[r2SCAN+rVV10] bare GaN(10-10), surface Ga atom (bonded to 3 N, and to O of the adsorbate; level with the adsorbate-free surface's top heavy atom) beside intact adsorbed HCOOH, coverage 1.01 per nm² (remark: at best metastable, as a reacted form is lower): shortest Ga–N bond length = 1.92 angstrom, length of the longest gallium–nitrogen bond = 1.98 angstrom, distance from surface Ga to the bonded O atom of the adsorbate = 1.86 angstrom